Simulation summary

When the gas-phase dissociation GeMe(SiH3)⁺ → Ge(SiH3)⁺ + CH3 is calculated with ωB97M-V//ωB97X-D3(BJ) (remark: not checked against measurements), the energy of dissociation at 0 K is 2.42 eV.
We ran r2SCAN+rVV10 on the reaction C3H8(g) → CH(CH3)2* + H* (dissociative adsorption; CH(CH3)2 goes to the Ga rest atom and H to the Ga adatom) at an adatom and the nearest rest atom (bare Ga and bare Ga) on clean (2×2)-reconstructed GaN(0001) with gallium adatoms (1.05 nm² cell) and found that its d(C-Ga) of the new bond, product is 2.05 Å and its d(H-Ga) of the new bond, product is 1.81 Å.
We ran r2SCAN+rVV10 on antimony cluster (n = 6) on a monolayer WSe2 support (lowest flat-lying form) (remark: the flat form isn't level) and found that its minimum Sb-Sb interatomic distance in the cluster is 2.66 Å, its shortest interatomic distance to Se in the surface is 3.44 Å, its net atomic charge summed over the cluster, Bader method is 0.11 e, its cluster net spin magnetic moment from Hirshfeld analysis is 0.2 μB and its adhesion energy relative to the free cluster frozen in its supported geometry (positive = bound) is 1.06 eV.
We ran r2SCAN meta-GGA on an In atom (with a share of the trapped electrons; neighbours O at 2.09, 2.18, 2.19 and 2.19 Å; nearest metal In at 2.86 Å; 2.59 Å from the defect) at interstitial H (charge -1; as a hydroxyl; nearest metals In at 2.6 Å, Zn at 2.6 Å, Ga at 3.0 Å, Ga at 3.0 Å and Ga at 3.1 Å) in amorphous InGaZnO4 of low density (5.24 g/cm³) (remark: a learned potential made the glass; metals trap two of the electrons, and in HSE06 such forms are almost never as stable as charge +1) and found that its change in atomic-sphere s occupancy Δns (same atom, with the defect minus without) is 0.05.
When a Si dangling bond (backed by two Ge and one Si) with added SH near the interface of HfO2/SiO2 on Si0.75Ge0.25(001) strained to Si (0.6 Å into the Si0.75Ge0.25 from interface 4, the lower (001) face of Si0.75Ge0.25 against SiO2) is calculated with r2SCAN meta-GGA (remark: one site in one model; this method missed its lab check), the S-H bond distance, charge state 0 is 1.344 Å, the harmonic S–H stretching wavenumber in charge state 0 is 2649 cm-1, the fundamental S-H stretch frequency (anharmonic), charge state 0 is 2547 cm-1, the harmonic ω(S-D) at charge state 0 is 1902 cm-1 and the anharmonic ν(S-D), q = 0 is 1849 cm-1.
We ran ωB97M-V//r2SCAN+rVV10 on the reaction O-[C5H13O2Si]* + HfCp(NMe2)3 → O-Hf(C5H5)(NMe2)2* + [C5H13O2Si]NMe2 (HfCp(NMe2)3 = (cyclopentadienyl)tris(dimethylamido)hafnium) at a full inhibitor layer of trimethoxy(propyl)silane (bound by Si(nPr)(OMe)3 + H* → SiC5H13O2* + CH4O; 2.8 per nm²), less one molecule per cell, on a-SiO2 with a surface OH coverage of 4.1 per nm² (1.45 nm² cell) (remark: not checked against measurements; an unconfirmed saddle; one patch of a glass that a learned potential made; the slab has a lower form) and found that its transition-state energy relative to the separated reactants is 1.22 eV and its Ea from the adsorbed state is 2.27 eV.
When an O atom (bonded to 2 In and 2 Zn; 3.86 Å from the defect) at an O vacancy holding one H (charge -1; as H on metal; the missing O was bonded to 1 In, 1 Ga and 1 Zn; nearest metals Ga at 1.6 Å, In at 2.2 Å, Zn at 2.9 Å, In at 3.3 Å and In at 3.5 Å) in a-In–Ga–Zn–O with cation ratio In:Ga:Zn = 5:1:6 is calculated with r2SCAN meta-GGA (remark: not checked against measurements; a learned potential made the glass; it may ionize in a larger cell; metals trap two of the electrons, and in HSE06 such forms are almost never as stable as charge +1; without the cell's charged background, about 0.2 eV higher per unit of positive charge; with the core hole its sign may differ), the initial-state O 1s core-level binding energy shift relative to the O average in the defect-free film is -0.23 eV and the initial-state chemical shift of the O 1s XPS binding energy from the same atom's defect-free value is -0.05 eV.
We ran TASK on near-interfacial H_i defect in an a-Al2O3/a-InGaZnO4 stack (1.7 Å into the amorphous InGaZnO4 from interface 2, bonded to 1 O at charge +1, bonded to 1 In at charge -1) (remark: one site in one model; one charge is only metastable; the glass itself may hold the carrier; the same calculation in HSE06 missed its lab check) and found that its defect level (+1/-1) above EV of a-InGaZnO4 is 2.49 eV.